Computed values

InF₃ (01-12) surface, ligand transfer F* + GaCl3 → Cl* + GaFCl2, which hands Cl to a top In atom (originally bonded to 6 F), 1.17 nm² cell | r2SCAN+rVV10 | Cl-In distance at the transition state (a bond that the reaction forms): 2.38 Å | Ga-F distance at the transition state (a bond that the reaction forms): 1.83 Å | Ga-Cl distance at the transition state (a bond that the reaction breaks): 2.89 Å | F-In distance at the transition state (a bond that the reaction breaks, shorter of two): 2.14 Å | F-In distance at the transition state (a bond that the reaction breaks, longer of two): 3.94 Å | lower bound on the transition state's imaginary frequency: 62 cm-1